First-principles data

We ran r²SCAN on Nb2VW in P4/mmm, #123 and found that its states at Fermi level with spin-orbit coupling is 0.83 per eV per atom and its cohesive energy with spin-orbit coupling is 6.23 eV/atom.

When La4Rh7Bi6 in Im-3m, #229 is calculated with r²SCAN, the states at Fermi level with spin-orbit coupling is 0.63 per eV per atom.

We ran r²SCAN on CaTa6C3S6 in C2/m, #12 and found that its states at Fermi level with spin-orbit coupling is 0.22 per eV per atom and its cohesive energy with spin-orbit coupling is 6.70 eV/atom.

We ran r2SCAN+rVV10 on Sr2Zn2Bi3 in Cmcm, #63 and found that its states at Fermi level with spin-orbit coupling is 0.20 per eV per atom.

When Zr5Si2Te2 in Cmce, #64 is calculated with r²SCAN, the states at Fermi level with spin-orbit coupling is 0.32 per eV per atom.

When URhSn in P-62m, #189 is calculated with r²SCAN, the states at Fermi level with spin-orbit coupling is 0.96 per eV per atom.

When CrRhIr2 in Amm2, #38 is calculated with r²SCAN, the states at Fermi level with spin-orbit coupling is 0.86 per eV per atom and the cohesive energy with spin-orbit coupling is 5.57 eV/atom.

We ran r²SCAN on SrPdSn in P-62m, #189 and found that its states at Fermi level with spin-orbit coupling is 0.45 per eV per atom.

When SrIr2In2 in P21/m, #11 is calculated with r²SCAN, the states at Fermi level with spin-orbit coupling is 0.52 per eV per atom.

When Ag4Au2Bi3 in C2/m, #12 is calculated with r²SCAN, the states at Fermi level with spin-orbit coupling is 0.43 per eV per atom.

When Pt2InBi2 in P21/m, #11 is calculated with r²SCAN, the states at Fermi level with spin-orbit coupling is 0.38 per eV per atom.

When YScPt4Al2 in P-6m2, #187 is calculated with r²SCAN, the states at Fermi level with spin-orbit coupling is 0.49 per eV per atom and the cohesive energy with spin-orbit coupling is 5.71 eV/atom.

We ran r²SCAN on LaPdPt2Si2 in P-3m1, #164 and found that its states at Fermi level with spin-orbit coupling is 0.29 per eV per atom.

When Sc4NIBr4 in C2/m, #12 is calculated with r2SCAN+rVV10, the states at Fermi level with spin-orbit coupling is 0.10 per eV per atom.

We ran r²SCAN on TiPd5Au6 in Cmmm, #65 and found that its states at Fermi level with spin-orbit coupling is 0.44 per eV per atom.

When La2Au3Al5 in Ibam, #72 is calculated with r²SCAN, the states at Fermi level with spin-orbit coupling is 0.42 per eV per atom.